Calculated properties

According to LAK, Sr2Pd4CuGa3 (P-4m2) (remark: doubtful: it includes the strain energy of another functional's geometry) has a heat of formation of -0.59 eV per atom.
At the HSE06+D3 level, a two-dimensional structure of CaBiBS4 (C2/m) (number of layers: 1) shows a cleavage energy of 0.28 J m-2.
According to PBEsol0, PH4Br (P4/nmm) has a computed largest energy gap near the Fermi level of 5.951 eV and a computed energy separation between the highest filled and lowest empty states of 5.951 eV.
In the lab, undoped LiTaO3 (R3c) shows a band gap of 4.7 eV. According to PBEsol, a bromine dopant on an oxygen site (next to 2 Li and 1 Ta) in LiTaO3 (Cmcm) (substituted fraction x = 1/18) has a computed largest energy gap near the Fermi level of 2.395 eV and a computed energy separation between the highest filled and lowest empty states of 0.565 eV.
At the HSE06+D3(BJ) level, Bi substituting for Mo (next to 5 S and 1 Te) in W2Mo2S7Te (Pm) (1 in 4) (remark: doubtful) shows a total spin magnetic moment of the cell of 0.500 Bohr magnetons and a max. atomic spin moment m_s of 0.089 Bohr magnetons.
At the MACE-MPA-0 (machine-learned potential) level, CuAuO2 (P63/mmc) shows an average volume per atom of 12.2 Å³ per atom.
At the MS-PBEl level, HfPdIn2 (P4/mmm) shows a DOS within ~0.4 eV of E_F of 0.414 states/eV per atom.
At the r²SCAN+rVV10 level, Ac2CoSnO6 (C2/m) (remark: not the ground state) shows a max. atomic spin moment m_s of 2.623 Bohr magnetons.
According to N12, a neutral Sb vacancy (site 2 of 3) in Ga6AsSb5 (R3) (24-atom cell, from the pure elements) (remark: doubtful: it includes the strain energy of another functional's geometry) has an energy of formation of 2.61 eV.
According to HSE06, a manganese dopant on a vanadium site (6-fold site) in NbV2 (P63/mmc) (substituted fraction x = 1/24) has a DOS within ~0.4 eV of E_F of 0.610 states/eV per atom.
At the vdW-DF-C09 level, a (10-10)-oriented ZrTaCSn surface (P-3m1) (t_film = 11.4 Å) shows a computed band gap E_g of 0.00 eV.
According to HSE06, Zr4NiS8 (C2/m) (remark: doubtful: it includes the strain energy of another functional's geometry) has a heat of formation of -1.55 eV per atom.
According to r2SCAN, the (110) surface of Hf3Fe2Cu (P4/mmm) (6.6 Å film) has an average nearest-neighbor distance of 2.615 Å, a film thickness (nucleus to nucleus) of 4.536 Å and a minimum atomic pair distance r_min of 2.505 Å.
According to HISS, MgCu2 (P63/mmc) has a DOS within ~0.4 eV of E_F of 0.272 states/eV per atom.
At the r2SCAN level, a thin (10-10)-oriented layer of Fe3Sn (with a thickness of about 9 Å) shows a computed band gap E_g of 0.00 eV.
According to LDA, In4Al2P3Sb3 (R3) has a computed band gap E_g of 0.00 eV.